At the HSE level, IrNi5 (space group P-62m) (-1.5% biaxial strain in the (0001) plane) shows a total magnetic moment per atom of 0.79 μB/atom.

At the BEEF-vdW level, Co3Ni5Si4 (space group P3m1, no. 156) (at the lattice parameters of Co3Ni5Ge4) (remark: doubtful) shows a total magnetic moment per atom of 0.08 μB/atom.

At the HSE06+D3(BJ) level, V3S5Se (space group P3m1, no. 156) shows a total magnetic moment per atom of 0.33 μB/atom.

According to SOGGA, MnFe14Si (space group Cmmm, no. 65) (+2.25% uniaxial deformation along [100]) has a total magnetic moment per atom of 1.85 μB/atom.